Calculated properties

At the LAK level, monoclinic Sb$_{4}$O$_{4}$SeTe (C2/m, No. 12) (remark: doubtful: it includes the strain energy of another functional's geometry) shows a formation enthalpy of -0.80 eV per atom.
According to PBE+U, trigonal FeMn$_{2}$Ag$_{3}$O$_{6}$ (P$\bar{3}$m1, No. 164) has a V/N of 13.0 A^3/atom.
At the SevenNet-0 (machine-learned potential) level, trigonal ordered Cd$_{0.5}$Zn$_{0.5}$Se$_{0.5}$Te$_{0.5}$ (P3m1, No. 156) (ε_[11$\bar{2}$0] = -0.8%, uniaxial) (remark: without LO-TO splitting) shows a highest optical phonon frequency at Γ of 179 cm^-1.
At the GGA-PBE level, cubic Zn$_{2}$ScAu (Fm$\bar{3}$m, No. 225) shows an electronic density of states near the Fermi level (within about 0.2 eV) of 0.328 states/eV per atom, a Fermi-surface average of v$_{F}$ of 6.461 10⁵ m/s, an arithmetic mean of the Voigt and Reuss shear moduli of 36.93 GPa, a Hill-averaged Young's modulus of 98.70 GPa, a c$_{11}$ of 119.3 GPa and a c$_{12}$ of 90.98 GPa.